First-principles data

formula; symmetry; system; method; isotropic ¹⁷O hyperfine coupling a [MHz]; axial ¹⁷O hyperfine coupling b (A∥ = a + 2b) [MHz]; quadrupole coupling eQVzz/h of ¹⁷O [MHz]; field-gradient asymmetry η; net spin on the atom (in its Voronoi cell) [electrons]; net s spin on the atom (in its PAW sphere) [electrons]
monoclinic HfO2; P21/c; Tc on Hf's site, charge -1, spin 1, about C1 symmetry, nucleus: O with 3 Hf at 2.08 to 2.13 Å, 2.66 Å from the atom with the most spin; HSE06; -14.4; -2.98; 1.61; 0.47; 0.044; 0.003